Compound  Symmetry  Method  Bulk modulus [GPa]
V3Cr5  No. 123  PET-OMat-S (machine-learned potential)  215